Calculated properties

Pt3Cd in Pm-3m / PET-MAD-S 1.6 (machine-learned potential) (remark: without LO-TO splitting) / highest zone-center phonon 185 cm-1
WAs2 in C2/m, under biaxial strain of +1% in the (001) plane, other dimensions fixed / GGA-PBEsol (remark: without LO-TO splitting) / highest zone-center phonon 282 cm-1